Computed values

A Ga atom (with a share of the trapped electrons; neighbours O at 1.86, 1.87 and 1.94 Å; nearest metal In at 2.76 Å; 1.69 Å from the defect) at an O vacancy (charge 0; the missing O was bonded to 2 In and 2 Ga; nearest metals Ga at 1.7 Å, In at 1.8 Å, In at 2.4 Å, Ga at 2.5 Å and In at 3.3 Å) in a-InGaZnO₄ at a low density of 5.53 g/cm³ was studied in LAK on r²SCAN geometries (remark: such values missed their lab check; a learned potential made the glass), where its C_Q(⁷¹Ga) equals -14.7 MHz and its quadrupolar asymmetry equals 0.82.